* gas-phase reaction ReCp(CO)2(SMe2) → ReCp(CO)(SMe2) + CO: PBE0-D3(BJ) r(Re-C), leaving ligand, reactant geometry 1.890 Å, total bond order to the leaving ligand (Wiberg-Mayer analysis) 1.26, compliance-based force constant of the bond that breaks 414 N/m, net Bader charge on the leaving group in the reactant -0.40 e, electronic bond dissociation energy without fragment relaxation 359 kJ mol⁻¹